Simulation summary

Within PBEsol, Si: the Si(001) surface with 2 F and 1 O added, structure 51a699 is found to have an energy difference ΔE with respect to the starting configuration of -4.40 eV.